Computed values

1. orthorhombic HfSnGeSiO8 in Imm2: WC hole effective mass (harmonic mean over directions) 1.585 m_0